First-principles data

amorphous InGaZnO4 (cooled at 270 K/ps), O atom (bonded to 2 In and 2 Zn; 3.55 Å from the defect) at interstitial H (charge -1; as a hydroxyl; nearest metals Zn at 2.6 Å, In at 2.6 Å, In at 2.7 Å, Ga at 3.0 Å and In at 3.4 Å) by r²SCAN (remark: such values missed their lab check; a learned potential made the glass; metals trap two of the electrons, and in HSE06 such forms are almost never as stable as charge +1) => ¹⁷O C_Q 2.98 MHz, EFG asymmetry parameter η 0.74